hybrid DFT (HSE06) gives a Ga vacancy with added H near the interface of amorphous SiO2 on β-Ga2O3(-201) (2.5 Å into the β-Ga2O3 from interface 1) (remark: one site in one model; includes a wider rearrangement of the stack; this method missed its lab check) a defect transition energy (+2/+1) measured upward from the top of the β-Ga2O3 valence band of 1.41 eV, a defect transition energy (+1/0) measured upward from the top of the β-Ga2O3 valence band of 1.42 eV and a defect transition energy (0/-2) measured upward from the top of the β-Ga2O3 valence band of 2.26 eV.

DFT (r2SCAN) gives C on O's site near the interface of amorphous Al2O3 on β-Ga2O3(-201) (0.8 Å into the β-Ga2O3 from interface 1) (remark: one site in one model; a metastable level in HSE06; includes a wider rearrangement of the stack; the same calculation in HSE06 missed its lab check) a defect transition energy (+5/+4) measured upward from the top of the β-Ga2O3 valence band of 0.82 eV, a defect transition energy (+3/+2) measured upward from the top of the β-Ga2O3 valence band of 2.04 eV and a defect transition energy (+2/+1) measured upward from the top of the β-Ga2O3 valence band of 1.56 eV.